Computed values

- perovskite BaZrO3 with 1 In for Zr and 1 Nb for Zr in 8 formula units, lowest arrangement found, stress-free, space group P-1: r²SCAN+rVV10 (remark: not checked against measurements; its symmetry isn't settled) mean bond length of Ba 2.956 Å, shortest bond of Ba 2.902 Å, effective coordination number of Ba 11.9, largest displacement of Ba from its ideal site 0.04 Å, mean bond length of Zr 2.094 Å, shortest bond of Zr 2.058 Å
- perovskite-type BaTiO3 in which yttrium replaces 4 of the barium atoms and aluminum replaces 4 of the titanium atoms in 8 formula units, stress-free P1 structure, one SQS configuration: r²SCAN+rVV10 (remark: not checked against measurements) mean bond length of Ba 2.748 Å, shortest bond of Ba 2.572 Å, effective coordination number of Ba 10.9, largest displacement of Ba from its ideal site 0.07 Å, mean bond length of Y 2.439 Å, shortest bond of Y 2.303 Å
- perovskite BaZrO3 with 1 Sc and 1 Nb both substituting for Zr per 8 formula units, lowest-energy arrangement identified, zero stress, space group C2/m: r²SCAN+rVV10 (remark: not checked against measurements; its symmetry isn't settled) mean bond length of Ba 2.951 Å, shortest bond of Ba 2.905 Å, effective coordination number of Ba 12.0, largest displacement of Ba from its ideal site 0.05 Å, mean bond length of Zr 2.093 Å, shortest bond of Zr 2.074 Å